tetragonal MgIn$_{6}$As$_{4}$Se$_{4}$ (No. 111); r2SCAN+rVV10; calculated least direct gap: 0.71 eV